First-principles data

gaseous TaH5, name: tantalum pentahydride by ωB97X-D3(BJ) -> shortest Ta–H bond length (central atom to ligand) 1.754 Å, maximum Ta–H distance (central atom to ligand) 1.793 Å, θ$_{min}$(H–Ta–H) 78 °, largest H–Ta–H bond angle 125 °
gaseous TaH5⁻, doublet, anion of: tantalum pentahydride by ωB97X-D3(BJ) -> shortest Ta–H bond length (central atom to ligand) 1.798 Å, maximum Ta–H distance (central atom to ligand) 1.842 Å, θ$_{min}$(H–Ta–H) 71 °, largest H–Ta–H bond angle 141 °